1. β-gallium sesquioxide [C2/m], K substituting for Ga, charge +2, spin 2, on the Ga site with 4 O at a mean 1.84 Å, about C1 symmetry, nucleus: K with 5 O at 2.23 to 3.12 Å, part of the defect, 2.23 Å from the atom with the most spin: PBEsol on HSE06 geometries (remark: a lower, rearranged state exists; the ground state is unsure; the isotropic part lacks core polarization) isotropic ³⁹K hyperfine coupling a 6.18 MHz, axial ³⁹K hyperfine coupling b (A∥ = a + 2b) -1.39 MHz